- bare Si(100), with buckled dimers (p(2×2)) versus dried amorphous SiO2, with strained, exposed Si and 1.4 free OH per nm², initial uptake of Si2H6 with no inhibitor, precursor at 10 Pa: transition-state theory on r²SCAN+rVV10 (no better than guessing on published processes) (remark: this method missed its lab check on sticking probabilities; first steps on ideal surfaces, not a film's selectivity; one patch of a glass that a learned potential made; the limits are for a further step that takes 1 s or no time; the slab has a lower form; this approach missed its lab check on selectivity; uptake on dried SiO2 may be too low) lower limit of log10 of the uptake rate on bare Si over that on dried SiO2 (500 °C) 2.1, lower limit of log10 of the uptake rate on bare Si over that on dried SiO2 (600 °C) 1.3, upper limit of log10 of the uptake rate on bare Si over that on dried SiO2 (500 °C) 5.6, upper limit of log10 of the uptake rate on bare Si over that on dried SiO2 (600 °C) 6.4